Simulation summary

According to PBEsol ΔSCF on r2SCAN+rVV10 geometries, a surface Ta atom (bonded to 10 Ta, and to Si of the adsorbate; level with the adsorbate-free surface's top heavy atom) beside reacted SiHMe3 (split into C3H9Si (on Ta) and H (on Ta)) on clean Ta(110) surface (adsorbate coverage of 0.81 per nm²) (remark: its lab check passed, but had no case like this; other products may be lower) has a core-level Ta 4f7/2 binding energy (from the Fermi level, calibrated to one measured line) of 21.89 eV and a core-level Ta 4f7/2 binding-energy shift (relative to the substrate's own line) of 0.32 eV.

According to r2SCAN ΔSCF on r2SCAN+rVV10 geometries, a surface Ta atom (bonded to 3 N, and to O of the adsorbate; level with the adsorbate-free surface's top heavy atom; one of 2 alike) beside reacted HCOOH (split into CH2O (on Ta) and O (on Ta)) on bare θ-TaN(0001), ending in Ta (coverage 1.12 per nm²) (remark: its lab check passed, but had no case like this; the surface is metastable, as it has a lower form; its calibration, in a metal, may not carry over; other products may be lower) has a core-level Ta 4f7/2 binding energy (from the Fermi level, calibrated to one measured line) of 22.99 eV.